## Sr3Ir2O9 in R-3c
r²SCAN results
magnetic moment: 0.00 μB per atom

## Co<sub>3</sub>Mn<sub>3</sub>Ni<sub>8</sub>O<sub>16</sub> in C2/m
r2SCAN+U results
largest atomic moment: 4.17 μB
magnetisation: 0.47 T
lead of parallel spins over the best other order: -83 meV per magnetic atom

## Al<sub>3</sub>Si<sub>17</sub>Sr<sub>4</sub>Zn<sub>3</sub> in R3c, (11-20) face
r²SCAN results
work function: 3.60 eV

## Bi<sub>2</sub>N<sub>2</sub>Sc<sub>3</sub> in R-3m
r2SCAN+D4 results
density: 7.42 g/cm³
energy above competing phases: 89 meV/atom
states at Fermi level: 0.20 per eV per atom

## Ga<sub>5</sub>HfIr in P4/mmm
r²SCAN results
shear modulus: 46 GPa
Young's modulus: 123 GPa

## Be<sub>2</sub>Ca<sub>2</sub>Si<sub>3</sub>SrZn in Cmcm, (001) face
LDA results
work function: 1.92 eV

## Cl<sub>4</sub>Li<sub>2</sub>Mg in P4<sub>1</sub>22, ion: Mg, by: vacancy, directions: 1
r2SCAN+rVV10 (on a learned potential's structures, which DFT didn't relax again where its forces were small, with any size correction from that potential's own relaxations) results
migration barrier for Mg by vacancies along the easiest path: 0.78 eV

## Ag<sub>2</sub>CdSSe<sub>3</sub>Si in Cm, (001) face
band alignment (HSE06, as a correction to r2SCAN+rVV10) results
margin for making hydrogen at pH 7 by HSE06: 0.23 eV
margin for making oxygen at pH 7 by HSE06: 0.14 eV
limiting margin for splitting neutral water by HSE06 at the most stable face: 0.14 eV

## N<sub>4</sub>P<sub>2</sub>Pb in Pna2<sub>1</sub>, (010) face
r2SCAN+rVV10 results
surface energy: 1.40 J/m²

## Li<sub>16</sub>Ni<sub>4</sub>O<sub>32</sub>P<sub>7</sub>Si in P1
r2SCAN+U results
calculated band gap: 0.70 eV

## neodymium copper nickel oxide NdCu3Ni4O12 in Im-3, #204
two-component LDA results
positron lifetime in the perfect crystal: 116 ps

## GeOs<sub>5</sub>Ti<sub>4</sub> in P2<sub>1</sub>/m
r²SCAN results
density: 13.98 g/cm³
energy above competing phases: 0 meV/atom
cohesive energy: 6.98 eV/atom
states at Fermi level: 0.06 per eV per atom

## GaMn<sub>4</sub>S<sub>4</sub>Se<sub>4</sub> in F-43m
r2SCAN+rVV10 results
bulk modulus: 53 GPa

## HfSnN2 in P21/m
r²SCAN results
formation energy: -0.94 eV per atom

## B<sub>2</sub>Be<sub>2</sub>O<sub>5</sub> in Ima2
r²SCAN results
bulk modulus: 147 GPa

## O<sub>9</sub>Rh<sub>2</sub>Te<sub>3</sub> in P6<sub>3</sub>/m
r²SCAN results
bulk modulus: 52 GPa

## Sc16Ge11Se in P-4
r²SCAN results
formation energy: -0.97 eV per atom

## AgH<sub>2</sub>PS in P2
r2SCANh results
magnetic moment: 0.00 μB per atom

## AlCuHg<sub>2</sub>Te<sub>4</sub> in Pmn2<sub>1</sub>
HSE06 results
calculated least direct gap: 1.01 eV
calculated band gap with spin-orbit coupling: 0.77 eV

## Al<sub>5</sub>C<sub>20</sub>N<sub>4</sub>PSi<sub>18</sub> in P1, (100) face
r²SCAN results
remark: may be polar
surface energy: 3.47 J/m²

## S<sub>3</sub>Se<sub>2</sub>Ta<sub>11</sub> in C2/m
r2SCAN+rVV10 results
shear modulus: 69 GPa
Young's modulus: 173 GPa

## AsMg<sub>12</sub>N<sub>4</sub>Sb<sub>3</sub> in P4/mmm
a search for surface states (r2SCAN+rVV10) results
remark: may differ on a face or cut of like energy
calculated part of the gap that surface states fill: 0.35 eV
calculated reach of filled surface states into the gap: 0.14 eV
calculated reach of empty surface states into the gap: 0.20 eV

## Nb3TeBrCl6 in P3m1, interstitial H
the study of a defect (r2SCAN+rVV10, against HSE06's band edges) results
formation energy of interstitial H⁺ at the valence-band top: 0.78 eV
defect's formation energy in mid-gap, under the growth that favours it: 1.40 eV

## Co<sub>2</sub>O<sub>3</sub> in Pbcn
r²SCAN results
shear modulus: 179 GPa
Young's modulus: 444 GPa

## AlBa<sub>2</sub>InO<sub>5</sub> in P6<sub>3</sub>/mmc
HSE06 results
magnetic moment: 0.00 μB per atom

## CCoSc in P4<sub>2</sub>/mmc
r²SCAN results
formation energy: -0.38 eV per atom

## AuNbTa in P4/nmm
PBEsol results
volume: 17.4 Å³ per atom

## Ti2AgC in R-3m
r²SCAN results
formation energy: -0.55 eV per atom

## AsCs<sub>3</sub>S<sub>4</sub> in Pnma, (021) face
r2SCAN+rVV10 results
surface energy: 0.32 J/m²

## Bi<sub>2</sub>Ir<sub>2</sub>O<sub>7</sub> pyrochlore
r²SCAN results
bulk modulus: 205 GPa

## N<sub>8</sub>Sr<sub>2</sub>Zr<sub>5</sub> in Cm
r²SCAN results
magnetic moment: 0.00 μB per atom

## Be<sub>4</sub>CrN<sub>4</sub> in P6<sub>3</sub>mc
r²SCAN results
density: 3.68 g/cm³
energy above competing phases: 114 meV/atom
cohesive energy: 5.17 eV/atom